Computed values

Q: What does MS-B86bl give for the Cl_S defect (next to 2 Mo and 1 V) in VMo2ZrS8 (space group Pmm2) (1-in-16 replacement) (remark: doubtful: it includes the strain energy of another functional's geometry)?
A: The substitution energy E_sub is -0.27 eV.

Q: What does rMS-RPBEl give for SnAuPt4 (001) (space group P21/m) (20.8 Å thick)?
A: The workfunction is 4.98 eV.

Task: estimate the TM result for Hf2N2Se (010) (space group Immm) (12.3 Å thick).
Answer: conduction band minimum below the vacuum level 3.02 eV

Q: What does r2SCAN+SOC give for Ag substituting for Ir in TiIr2Al (space group I4/mmm) (1 in 16)?
A: The electronic density of states near the Fermi level (within about 0.4 eV) is 0.345 states/eV per atom.

Q: What does HSE06 hybrid DFT give for AlGa4AsSb4 (space group Cm)?
A: The calculated min. direct gap is 0.862 eV.

Q: What does DFT (PBEsol) give for AuRbS2 (100) (space group P4/mbm) (15.3 Å thick)?
A: The conduction band minimum below the vacuum level is 4.41 eV.

Q: What does DFT (PBEsol) give for CuPd2Sc3 (110) (space group P4/mmm) (9.2 Å thick)?
A: The surface energy γ is 1.35 J/m2.

Q: What does DFT (PBEsol) give for Hf2Zr3NbN6 (space group P4mm)?
A: The formation enthalpy is -1.85 eV per atom.